crystal	symmetry	system	theory	remark	result
ruthenium interstitial in amorphous Zn2SiO4	-	averaged over the lowest-energy site in each cell	r2SCAN+rVV10 on r2SCAN geometries	not checked against measurements; a learned potential made the glass; charge or spin leaves the guest in some cells; inside a band	transition level above valence band (0/-1) 3.07 eV
C-type scandium oxide	-	Mo_Sc, Wyckoff 8a site, 6-fold coordinated by O, mean neighbour distance 2.12 Å	DD-RSH-CAM	less sure for a partly filled d or f shell; the host's gap may be too wide	transition level above valence band (+3/+2) 2.32 eV; transition level below conduction band (+3/+2) 4.96 eV; transition level above valence band (+2/+1) 3.09 eV; transition level below conduction band (+2/+1) 4.18 eV; transition level above valence band (+1/0) 3.83 eV; transition level below conduction band (+1/0) 3.44 eV
monoclinic IGZO (InGaZnO4)	P2/m	nearest-neighbor Zn_Ga–Zn_Ga pair, ordered cation arrangement, most stable geometry at each charge q	DD-r2SCAN	not checked against measurements	transition level above valence band (+1/0) 0.56 eV; pressure coefficient of the transition level's height above the valence band (+1/0) -21 meV/GPa; pressure coefficient of the transition level's depth below the conduction band (+1/0) 44 meV/GPa
zircon-type hafnium silicate	-	V_O, net spin moment: 1 μB for charge -1, 0 μB for charge -2	DFT (r2SCAN)	one charge is never the lowest (negative U); the spin is unsure; a lower electronic state was found; this method missed its lab check	transition level above valence band (-1/-2) 5.47 eV; transition level below conduction band (-1/-2) 0.52 eV
diamond cubic silicon	Fd-3m	nearest-neighbor V_Si–Te_Si pair, net spin moment: 2 μB for charge 0, 1 μB for charge -1	HISS	the spin is unsure; this method missed its lab check	transition level above valence band (0/-1) 1.27 eV; transition level below conduction band (0/-1) 0.14 eV
2H-molybdenum ditelluride	P63/mmc	Ru_Mo	hybrid DFT (HSE06)	less sure for a partly filled d or f shell; a lower state may be missing	transition level above valence band (0/-1) 0.88 eV; transition level below conduction band (0/-1) 0.33 eV
beta-gallium oxide	C2/m	W_Ga, 4i Wyckoff site, 6 O neighbours, mean distance 2.00 Å	hybrid DFT (HSE06)	spin-orbit coupling matters here, and is left out; less sure for a partly filled d or f shell; the host's gap may be too narrow	transition level above valence band (+3/+2) 1.88 eV; transition level below conduction band (+3/+2) 2.34 eV; transition level above valence band (+2/+1) 2.98 eV; transition level below conduction band (+2/+1) 1.25 eV; transition level above valence band (+1/0) 4.03 eV; transition level below conduction band (+1/0) 0.19 eV
sinoite (disilicon dinitride oxide)	-	W_i	DD-RSH-CAM	a lower state may be missing; spin-orbit coupling matters here, and is left out; less sure for a partly filled d or f shell; the host's gap may be too wide; this method missed its lab check	transition level above valence band (0/-1) 5.27 eV; transition level below conduction band (0/-1) 2.83 eV; transition level above valence band (-1/-3) 6.73 eV; transition level below conduction band (-1/-3) 1.38 eV